With HSE06+D3, we obtain for hexachlorobenzene (perchlorobenzene) a calculated energy gap of 4.68 eV.

Calculations on Pb3S2Te in P-3m1 with optB88-vdW yield a calculated energy gap of 0.57 eV.